First-principles data

Within r2SCANh, Bi3Ge5O12(BO3)(TeO3) (P1) is found to have a volume of 15 Å³ per atom.